Simulation summary

- Al(111) + 4.8 I/nm² (adsorbed on the bare surface), 0.83 nm² surface cell: r²SCAN+rVV10 (remark: from a provisional projection) mean ICOHP for I-Al pairs where the added I binds to 1 Al -4.62 eV, average I–Al ICOBI of added I atoms coordinated to 1 Al 0.74